Within HSE, Ta4MoCr(1 1 0) in P4/mmm, No. 123 (6.7 Å film) is found to have a density of states within about 0.2 eV of the Fermi level of 0.761 states/eV per atom.